| Compound | Case | Functional | Remark | log10 of the reverse reaction rate per site in s⁻¹ at unit coverages and 300 °C |
|---|---|---|---|---|
| ligand dissociation step (cyclo[C(CHCH₃)CHCHCHCHCH])Ru(CHD)(ad) → cyclo[C(CHCH₃)CHCHCHCHCH](ad) + Ru(CHD)(ad) on the (0001) facet of Ru | chd: 1,3-cyclohexadiene | harmonic transition-state theory on optB88-vdW//rev-vdW-DF2 | the same calculation in rev-vdW-DF2 missed its lab check on barriers; the barrier may be too low, as DFT didn't follow the whole path | 5.0 |